At the r²SCAN on r²SCAN+rVV10 geometries level, an O atom (bonded to H and C, and to Hf of the surface; accepting an H bond from N, donating an H bond to O) of intact adsorbed MeOH on aminated (001) surface of monoclinic HfO2 with 3.8 bridging NH2 and 3.8 bridging OH groups per nm² (adsorbed at an areal density of 0.95/nm²) (remark: the surface is metastable, as it has a lower form) shows a net Bader charge of the oxygen atom in the ground state of -1.26 e, a net Bader charge of the core-ionized oxygen atom, core-hole charge included of -0.81 e and a gain in QTAIM electron population of the adsorbate due to the core hole (exaggerates the charge transfer) of 0.18.